Computed values

We ran PBEsol on spinel Sn3N4 and found that its calculated E_gap is 0.47 eV. As measured, it has a band gap of 1.55 eV (γ, spinel).

We ran PBE on InGaAsSb in Pmm2 (+1.5% biaxial strain parallel to (001), zero out-of-plane strain) and found that its calculated E_gap is 0.00 eV.

We ran HSE06 on Zr2Ge2SeO in P4mm (at the lattice parameters of Zr2Ge2SO) and found that its calculated E_gap is 0.00 eV.

We ran LDA on NaAlSi in P4/nmm (+1.5% biaxial strain in the (001) plane) and found that its calculated E_gap is 0.00 eV. As measured, unstrained NaAlSi (P4/nmm) has a band gap of 0 eV (a metal, no gap).